DFT results

According to r²SCAN+rVV10, C11H7ClO3 (#2) has an electron mass (at 5° from a) of 3.5 m_e and an electron mass (at 9° from b) of 25 m_e.

At the r²SCAN+U+rVV10 shifted to the HSE06 gap level, Tl2Fe2Br7 (#8) shows a theoretical onset above band gap of 0.12 eV, an onset of direct absorption at 10 per μm of 3.20 eV, a direct absorption at 589 nm of 0.00 per μm and an efficiency of an ideal solar cell 0.5 μm thick by direct absorption of 11.3 %.

According to r2SCAN meta-GGA, ScPd9Te2 (P4/mmm) has a colour CIELAB (L*) of 80, a colour CIELAB (a*) of 0.00, a colour CIELAB (b*) of 2 and a colour CIELAB (C*) of 2.

At the r2SCAN meta-GGA level, KNa2RhH6 (#164) shows an electron density of states mass of 0.65 m_e, an effective density of conduction states at 300 K of 1.3e+19 per cm³, a distance to the next conduction band of 2.22 eV, a hole mass of 26 m_e, a hole density of states mass of 45 m_e and an effective density of valence states at 300 K of 7.6e+21 per cm³.

At the r2SCAN meta-GGA level, Mg3Hf2Ni2 (Cmmm) shows an elastic constant (C44) of 27.9 GPa, an elastic constant (C55) of 66.1 GPa and an elastic constant (C66) of 75.6 GPa.

At the r2SCAN meta-GGA level, MnFeCoSb (F-43m) shows a formation energy of 0.01 eV/atom.

At the r2SCAN meta-GGA level, SrScPd2Al (#119) shows a states at the Fermi level of 0.64 per eV per atom.

According to r²SCAN+U, Sr6InCr(BO3)6 (#148) has a shear modulus of 51.6 GPa, a Young's modulus of 132 GPa, a Poisson ratio of 0.27, a density of 4.52 g/cm³, a hydrostatic bulk modulus of 94.9 GPa and a universal anisotropy index of 0.29.

At the r²SCAN+rVV10 level, Tl3Bi2SbTe6 (#12) shows a hole mass (at 3° from the normal to the ab plane) of 0.25 m_e and a hole mass (across that direction) of 0.12 m_e.

At the r2SCAN meta-GGA level, AlPO4 (P21) shows a mean electron effective mass of 0.57 m_e.

According to r2SCAN meta-GGA, Sc3Ir2In3 (P-62m) has a states at the Fermi level per eV per atom of its element (Sc 3d) of 0.59, a states at the Fermi level per eV per atom of its element (Ir 5d) of 0.41, a states at the Fermi level per eV per atom of its element (In 5s) of 0.029 and a states at the Fermi level per eV per atom of its element (In 5p) of 0.51.

At the r2SCAN meta-GGA level, Ti4VIr3 (#47) shows a plasma frequency of 3.23 eV, a rms Fermi velocity of 3.34 ×10⁵ m/s, a resistivity times mean free path of 17.1 ×10⁻¹⁶ Ω m², a lowest plasma frequency of 2.44 eV, a highest plasma frequency of 4.09 eV and a resistivity times mean free path along best axis of 10.4 ×10⁻¹⁶ Ω m².

According to r2SCAN meta-GGA, Ba2Pd3Au (#166) has a states at the Fermi level of 0.57 per eV per atom.

At the r2SCAN meta-GGA level, CaZnP14 (#62) shows an electron density of states mass of 3.8 m_e, an effective density of conduction states at 300 K of 1.8e+20 per cm³, a distance to the next conduction band of 0.00 eV, a hole mass of 2.2 m_e, a hole density of states mass of 1.8 m_e and an effective density of valence states at 300 K of 5.9e+19 per cm³.

At the r2SCAN meta-GGA level, SrZnSbF (P4/nmm) shows a nearest neighbours (Sr–F) of 2.51 Å and a nearest neighbours (Zn–Sb) of 2.73 Å.

At the r2SCAN meta-GGA level, Mg3In (#166) shows a permittivity at 633 nm (ε1) of -30 and a permittivity at 633 nm (ε2) of 23.